homogeneous gas-phase protolytic reaction between MoH(O)2I and H2 producing MoH2(O)2 and HI by ωB97X-D3(BJ) -> Mo-I distance (reacting bond in the first reactant) 2.57 Å, Mo-I Mayer bond order (reacting bond in the first reactant) 1.12, Hirshfeld charge on the Mo in the first reactant 0.79 e, H-H distance (reacting bond in the second reactant) 0.76 Å, H-H Mayer bond order (reacting bond in the second reactant) 1.00